Calculated properties

Compound  Symmetry  Theory  Elastic constant C13 [GPa]  Elastic constant C33 [GPa]  Elastic constant C44 [GPa]  ν (Hill average)  Longitudinal wave velocity of the polycrystalline aggregate [km/s]  Shear sound speed (polycrystalline) [km/s]
rhombohedral TiMg2SiO6  R3  DFT (LDA)  89.99  302.0  94.30  0.266  9.248  5.224
tetragonal CuTa2  P4/mmm  DFT-PBEsol  136.3  254.6  43.09  0.365  4.285  1.976